Within transition-state theory on r2SCAN+rVV10, the reaction Hf(NMe2)4 → Hf(NMe2)3* + NMe2* (Hf(NMe2)4 = tetrakis(dimethylamido)hafnium) at a full inhibitor layer of butylamine (bound by BuNH2 → C4H10N* + ½ H2; 2.5 per nm²) on bare Ru(0001) (1.57 nm² cell, gas at 10 Pa) (remark: not checked against measurements; from a constrained structure, not a true saddle; the inhibitors move aside, over an unknown barrier; with estimated vibrations) is found to have a log10 of the prefactor of the reaction from the adsorbed state in s⁻¹ (250 °C) of 8.6 and a log10 of the rate constant of the reaction from the adsorbed state in s⁻¹ (250 °C) of -13.4.
The reaction [C5H4N]* + Ru(EtCp)2 → EtCp* + [C5H4N]Ru(EtCp)* (Ru(EtCp)2 = bis(ethylcyclopentadienyl)ruthenium) at a full inhibitor layer of pyridine (bound by pyridine → C5H4N* + ½ H2; 4.7 per nm²), less one molecule per cell, on bare (110) face of tungsten (in-plane cell area 1.48 nm², pressure of the gas 10 Pa) was studied in transition-state theory on r2SCAN+rVV10 (remark: not checked against measurements; from a constrained structure, not a true saddle; with estimated vibrations), where its log10 of the prefactor of the reaction from the adsorbed state in s⁻¹ (250 °C) equals 12.6 and its log10 of the rate constant of the reaction from the adsorbed state in s⁻¹ (250 °C) equals -18.5.
The reaction O-[C4H12NSi]* + Ru(EtCp)(NC4H4) → O-Ru(NC4H4)* + [C4H12NSi]EtCp (Ru(EtCp)(NC4H4) = (ethylcyclopentadienyl)(pyrrolyl)ruthenium) at a full inhibitor layer of bis(dimethylamino)dimethylsilane (bound by SiMe2(NMe2)2 + H* → SiC4H12N* + C2H7N; 2.1 per nm²) on amorphous SiO2 with 4.1 OH/nm² (in-plane cell area 1.45 nm², pressure of the gas 10 Pa) was studied in transition-state theory on r2SCAN+rVV10 (remark: not checked against measurements; a higher saddle may lie on the way; from a constrained structure, not a true saddle; one patch of a glass that a learned potential made; the slab has a lower form; with estimated vibrations), where its log10 of the prefactor of the reaction from the adsorbed state in s⁻¹ (250 °C) equals 11.8 and its log10 of the rate constant of the reaction from the adsorbed state in s⁻¹ (250 °C) equals -23.4.
The reaction [C2H5S]* + MoO2Cl2 → Cl* + [C2H5S]MoO2Cl* at a full inhibitor layer of ethanethiol (bound by EtSH → C2H5S* + ½ H2; 5.9 per nm²) on bare (110) face of molybdenum (in-plane cell area 1.54 nm², pressure of the gas 10 Pa) was studied in transition-state theory on r2SCAN+rVV10 (remark: not checked against measurements; from a constrained structure, not a true saddle; its electronic state is in doubt; the adsorbed precursor is ionized, so this holds only at about one per cell; the top may be a constrained point on the way into the layer; with estimated vibrations), where its log10 of the prefactor of the reaction from the adsorbed state in s⁻¹ (400 °C) equals 11.8 and its log10 of the rate constant of the reaction from the adsorbed state in s⁻¹ (400 °C) equals 1.2.
The reaction Ru(acac)2(CO)2 → Ru(acac)2(CO)* + CO (Ru(acac)2(CO)2 = bis(acetylacetonato)dicarbonylruthenium) on β-Si3N4(0001) slab carrying 6.0 OH and 6.0 NH surface groups per nm² (in-plane cell area 1.50 nm², pressure of the gas 10 Pa) was studied in transition-state theory on r2SCAN+rVV10 (remark: this method missed its lab check on sticking probabilities; a lower path may exist; the saddle may be that of another motion; the slab has a lower form; with estimated vibrations), where its log10 of the prefactor of the reaction from the adsorbed state in s⁻¹ (250 °C) equals 13.2 and its log10 of the rate constant of the reaction from the adsorbed state in s⁻¹ (250 °C) equals -7.3.
The reaction O-H* + Ru(tmm)(CO)3 → O-Ru(CO)3(tmm·H)* (Ru(tmm)(CO)3 = tricarbonyl(trimethylenemethane)ruthenium) at a full inhibitor layer of butylphosphonic acid (bound by BuPO3H2 + OH* → PC4H10O3* + H2O; 4.5 per nm²), less one molecule per cell, on hydroxylated m-ZrO2(-111) with 4.5 bridging OH/nm² (in-plane cell area 1.33 nm², pressure of the gas 10 Pa) was studied in transition-state theory on r2SCAN+rVV10 (remark: not checked against measurements; a higher saddle may lie on the way; from a constrained structure, not a true saddle; the reference layer relaxed to a lower form; the true top may be higher; with estimated vibrations), where its log10 of the prefactor of the reaction from the adsorbed state in s⁻¹ (250 °C) equals 13.2 and its log10 of the rate constant of the reaction from the adsorbed state in s⁻¹ (250 °C) equals -16.6.
Within transition-state theory on r2SCAN+rVV10, the reaction Ru(EtCp)2 → Ru(EtCp)* + EtCp* (Ru(EtCp)2 = bis(ethylcyclopentadienyl)ruthenium) at a full inhibitor layer of pyridine (bound by pyridine → C5H4N* + ½ H2; 4.7 per nm²) on bare (111) face of copper (in-plane cell area 1.48 nm², pressure of the gas 10 Pa) (remark: not checked against measurements; a surface atom is drawn up, over an unknown barrier; from a constrained structure, not a true saddle; with estimated vibrations) is found to have a log10 of the prefactor of the reaction from the adsorbed state in s⁻¹ (250 °C) of 13.9 and a log10 of the rate constant of the reaction from the adsorbed state in s⁻¹ (250 °C) of -26.6.
The reaction [C4H9S]* + MoF6 → F* + [C4H9S]MoF5 at a full inhibitor layer of butanethiol (bound by BuSH → C4H9S* + ½ H2; 5.6 per nm²), less one molecule per cell, on bare TiN(100) (1.78 nm² cell, gas at 10 Pa) was studied in transition-state theory on r2SCAN+rVV10 (remark: not checked against measurements; from a constrained structure, not a true saddle; the adsorbed precursor is ionized, so this holds only at about one per cell; the products lie above the transition state; the reference layer relaxed to a lower form; the top may be a constrained point on the way into the layer; with estimated vibrations), where its log10 of the prefactor of the reaction from the adsorbed state in s⁻¹ (400 °C) equals 12.2 and its log10 of the rate constant of the reaction from the adsorbed state in s⁻¹ (400 °C) equals 10.7.
Within transition-state theory on r2SCAN+rVV10, the reaction Ru(tmm)(CO)3 → Ru(tmm)(CO)2* + CO* (Ru(tmm)(CO)3 = tricarbonyl(trimethylenemethane)ruthenium) at a full inhibitor layer of aniline (bound by aniline → C6H6N* + ½ H2; 2.0 per nm²) on bare (0001) face of cobalt (in-plane cell area 1.47 nm², pressure of the gas 10 Pa) (remark: not checked against measurements; from a constrained structure, not a true saddle; the inhibitors move aside, over an unknown barrier; the top may be a constrained point on the way into the layer; with estimated vibrations) is found to have a log10 of the prefactor of the reaction from the adsorbed state in s⁻¹ (250 °C) of 12.1 and a log10 of the rate constant of the reaction from the adsorbed state in s⁻¹ (250 °C) of 4.9.
Within transition-state theory on r2SCAN+rVV10, the reaction acetone → C3H5O* + H* (as an enolate) on amorphous Al2O3 with 7.2 OH/nm² (in-plane cell area 1.11 nm², pressure of the gas 10 Pa) (remark: this method missed its lab check on sticking probabilities; a lower path may exist; includes a surface proton's move; one patch of a glass that a learned potential made; other bonds change too; the slab has a lower form; with estimated vibrations) is found to have a log10 of the prefactor of the reaction from the adsorbed state in s⁻¹ (250 °C) of 12.9 and a log10 of the rate constant of the reaction from the adsorbed state in s⁻¹ (250 °C) of 2.9.
The reaction Mo(MeCp)(CO)2(NO) → Mo(CO)2(NO)* + MeCp* (opening one of the surface's Si-Si bonds; Mo(MeCp)(CO)2(NO) = dicarbonyl(methylcyclopentadienyl)(nitrosyl)molybdenum) on Si(100)-(2×1) with two H per dimer, one on each dimer atom (in-plane cell area 1.18 nm², pressure of the gas 10 Pa) was studied in transition-state theory on r2SCAN+rVV10 (remark: this method missed its lab check on sticking probabilities; a lower path may exist; with estimated vibrations), where its log10 of the prefactor of the reaction from the adsorbed state in s⁻¹ (250 °C) equals 12.7 and its log10 of the rate constant of the reaction from the adsorbed state in s⁻¹ (250 °C) equals -14.5.
The reaction HfCp(OMe)3 → Hf(C5H5)(OMe)2* + OMe* (HfCp(OMe)3 = (cyclopentadienyl)trimethoxohafnium) on amorphous TiO2 with 4.1 OH/nm² (in-plane cell area 1.46 nm², pressure of the gas 10 Pa) was studied in transition-state theory on r2SCAN+rVV10 (remark: this method missed its lab check on sticking probabilities; one patch of a glass that a learned potential made; the saddle may be that of another motion; with estimated vibrations), where its log10 of the prefactor of the reaction from the adsorbed state in s⁻¹ (250 °C) equals 14.0 and its log10 of the rate constant of the reaction from the adsorbed state in s⁻¹ (250 °C) equals 7.6.
Within transition-state theory on r2SCAN+rVV10, the reaction O-H* + Ru(EtCp)2 → O-Ru(EtCp)* + EtCpH (Ru(EtCp)2 = bis(ethylcyclopentadienyl)ruthenium) at a full inhibitor layer of (dimethylamino)trimethylsilane (bound by SiMe3(NMe2) + H* → SiC3H9* + C2H7N; 3.9 per nm²) on amorphous Ta2O5 with 4.7 OH/nm² (in-plane cell area 1.27 nm², pressure of the gas 10 Pa) (remark: not checked against measurements; crowded by its periodic images; from a constrained structure, not a true saddle; one patch of a glass that a learned potential made; the slab has a lower form; with estimated vibrations) is found to have a log10 of the prefactor of the reaction from the adsorbed state in s⁻¹ (250 °C) of 12.0 and a log10 of the rate constant of the reaction from the adsorbed state in s⁻¹ (250 °C) of -53.5.
The reaction [C6H6N]* + MoO2Cl2 → Cl* + [C6H6N]MoO2Cl at a full inhibitor layer of aniline (bound by aniline + OH* → C6H6N* + H2O; 4.2 per nm²) on amorphous HfO2 with 6.7 OH/nm² (in-plane cell area 1.19 nm², pressure of the gas 10 Pa) was studied in transition-state theory on r2SCAN+rVV10 (remark: not checked against measurements; an unconfirmed saddle; one patch of a glass that a learned potential made; with estimated vibrations), where its log10 of the prefactor of the reaction from the adsorbed state in s⁻¹ (400 °C) equals 10.7 and its log10 of the rate constant of the reaction from the adsorbed state in s⁻¹ (400 °C) equals 5.9.
Within transition-state theory on r2SCAN+rVV10, the reaction CoCp2 → C10H9Co* + H* (by C-H scission; CoCp2 = bis(cyclopentadienyl)cobalt) on Cu2O(100) with 5.6 bridging OH per nm² (a model of copper's native oxide) (1.43 nm² cell, gas at 10 Pa) (remark: this method missed its lab check on sticking probabilities; a higher saddle may lie on the way; with estimated vibrations) is found to have a log10 of the prefactor of the reaction from the adsorbed state in s⁻¹ (250 °C) of 12.0 and a log10 of the rate constant of the reaction from the adsorbed state in s⁻¹ (250 °C) of 0.4.
The reaction SiMe3(NMe2) → SiMe3* + NMe2* (SiMe3(NMe2) = (dimethylamino)trimethylsilane) on bare WC(0001), ending in W (in-plane cell area 0.88 nm², pressure of the gas 10 Pa) was studied in transition-state theory on r2SCAN+rVV10 (remark: this method missed its lab check on sticking probabilities; a higher saddle may lie on the way; a lower, reacted state exists; an unconfirmed saddle; with estimated vibrations), where its log10 of the prefactor of the reaction from the adsorbed state in s⁻¹ (250 °C) equals 10.6 and its log10 of the rate constant of the reaction from the adsorbed state in s⁻¹ (250 °C) equals 5.5.
The reaction HfCl4 → HfCl4* (between the inhibitors) at a full inhibitor layer of (dimethylamino)trimethylsilane (bound by SiMe3(NMe2) + H* → SiC3H9* + C2H7N; 3.4 per nm²), less one molecule per cell, on amorphous InGaZnO4 with 6.9 OH/nm² (in-plane cell area 1.16 nm², pressure of the gas 10 Pa) was studied in transition-state theory on r2SCAN+rVV10 (remark: not checked against measurements; from a constrained structure, not a true saddle; one patch of a glass that a learned potential made; the slab has a lower form; the top may be a constrained point on the way into the layer; with estimated vibrations), where its log10 of the prefactor of the reaction from the adsorbed state in s⁻¹ (250 °C) equals 12.1 and its log10 of the rate constant of the reaction from the adsorbed state in s⁻¹ (250 °C) equals 9.2.